Computed values

Task: estimate the HSE06 result for $\mathrm{Bi_{Si}}$ in sinoite (Si$_{2}$N$_{2}$O) (charge 0, spin 1/2, about C1 symmetry, nucleus: N with 2 Si at 1.70 to 1.71 Å and 1 Bi at 2.10 Å, 3.35 Å from the atom with the most spin).
Answer: ¹⁴N A-tensor eigenvalue of smallest magnitude 14.7 MHz, intermediate-magnitude principal value of the ¹⁴N hyperfine tensor 14.8 MHz, A(¹⁴N) principal value (largest in magnitude) 29.4 MHz and core polarisation term of the ¹⁴N isotropic HFCC -4.40 MHz

Q: What does HSE06 give for the $\mathrm{Mg_{B}}$–$\mathrm{O_{N}}$ center in h-BN in P6$_{3}$/mmc, No. 194 (at the measured lattice, charge +1, spin 1/2, about Cs symmetry, nucleus: N with 3 B at 1.44 to 1.45 Å, 2.43 Å from the atom with the most spin, mean of 2 alike, the higher in isotropic coupling's size of 2 such)?
A: The ¹⁴N A-tensor eigenvalue of smallest magnitude is 3.53 MHz, the intermediate-magnitude principal value of the ¹⁴N hyperfine tensor is 3.62 MHz, the A(¹⁴N) principal value (largest in magnitude) is 8.75 MHz and the core polarisation term of the ¹⁴N isotropic HFCC is -1.55 MHz.

Q: What does HSE06 give for the $\mathrm{Cd_{Ga}}$–$\mathrm{Zn_{Ga}}$ center in wurtzite GaN in P6$_{3}$mc, No. 186 (charge 0, spin 1, about C1 symmetry, nucleus: N with 2 Ga at 1.91 to 1.93 Å, 1 Zn at 2.02 Å and 1 Cd at 2.17 Å, with the most spin)?
A: The ¹⁴N A-tensor eigenvalue of smallest magnitude is -1.18 MHz, the intermediate-magnitude principal value of the ¹⁴N hyperfine tensor is -4.02 MHz, the A(¹⁴N) principal value (largest in magnitude) is 35.6 MHz and the core polarisation term of the ¹⁴N isotropic HFCC is -14.5 MHz.

Q: What does HSE06 give for N on O's site next to N on O's site in α-quartz GeO2 in P3121 (charge -1, spin 1/2, about C1 symmetry, nucleus: N with 2 Ge at 1.75 Å, part of the defect, 2.83 Å from the atom with the most spin) (remark: this charge is never the stable one)?
A: The ¹⁴N A-tensor eigenvalue of smallest magnitude is 39.4 MHz, the intermediate-magnitude principal value of the ¹⁴N hyperfine tensor is 39.7 MHz, the A(¹⁴N) principal value (largest in magnitude) is 53.0 MHz and the core polarisation term of the ¹⁴N isotropic HFCC is -3.76 MHz.

Task: estimate the HSE06 result for $\mathrm{Ta_{Al}}$ in wurtzite AlN (charge +1, spin 1/2, about Cs symmetry, nucleus: N with 3 Al at 1.91 Å and 1 Ta at 2.08 Å, 2.08 Å from the atom with the most spin).
Answer: ¹⁴N A-tensor eigenvalue of smallest magnitude 1.34 MHz, intermediate-magnitude principal value of the ¹⁴N hyperfine tensor -5.47 MHz, A(¹⁴N) principal value (largest in magnitude) -5.67 MHz and core polarisation term of the ¹⁴N isotropic HFCC -1.00 MHz

Task: estimate the HSE06 result for N on P's site next to a vacancy of In in zinc-blende InP in F-43m (charge -2, spin 1/2, about Cs symmetry, nucleus: N with 3 In at 2.11 to 2.12 Å, part of the defect, 4.65 Å from the atom with the most spin).
Answer: ¹⁴N A-tensor eigenvalue of smallest magnitude -0.01 MHz, intermediate-magnitude principal value of the ¹⁴N hyperfine tensor -0.03 MHz, A(¹⁴N) principal value (largest in magnitude) 0.74 MHz and core polarisation term of the ¹⁴N isotropic HFCC -0.23 MHz

Task: estimate the HSE06 result for the $\mathrm{Ga_{Zr}}$–$\mathrm{N_{O}}$ center in monoclinic ZrO$_{2}$ in P2$_{1}$/c, No. 14 (charge +3, spin 1/2, on the O site with 3 Zr at a mean 2.09 Å, about C1 symmetry, nucleus: N with 2 O at 1.29 to 1.35 Å, 1 Ga at 1.94 Å and 1 Zr at 2.79 Å, part of the defect and with the most spin).
Answer: ¹⁴N A-tensor eigenvalue of smallest magnitude 10.3 MHz, intermediate-magnitude principal value of the ¹⁴N hyperfine tensor 11.2 MHz, A(¹⁴N) principal value (largest in magnitude) 108 MHz and core polarisation term of the ¹⁴N isotropic HFCC -31.5 MHz